First-principles data

The (11-20) surface of CdSnAs2 (R-3m) (4.0 Å film) was studied in LDA, where its electron affinity (EA) equals 4.1 eV. Experiment gives CdSnAs2 (I-42d) an electron affinity of 4.9 eV.

a Bi2O2Se(100) slab (I4/mmm) (3.9 Å slab) was studied in PBEsol, where its electron affinity (EA) equals 3.5 eV.

The (001) surface of LiF (Fm-3m) (10.0 Å film) was studied in HSE06@PBE, where its electron affinity (EA) equals 0.7 eV. Measurements on LiF (Fm-3m) find an electron affinity of 1 eV (nanostructure, 15 nm nanocrystalline film on Si(001), not epitaxial, (e).

Within PBE0@PBE, a (11-20) slab of potassium indium sulfide KInS2 (R-3m) (3.9 Å slab) is found to have an electron affinity (EA) of 2.0 eV.